Simulation summary

tetragonal Y4Mg3Zn in P4/mmm | r2SCAN (remark: metallic, and in good metals electrons carry most of the heat) | bulk over shear modulus: 1.64 | longitudinal sound speed: 4.71 km/s | transverse sound speed: 2.73 km/s | mean sound speed: 3.03 km/s | Debye temperature: 303 K | minimum lattice thermal conductivity: 0.64 W/(m K)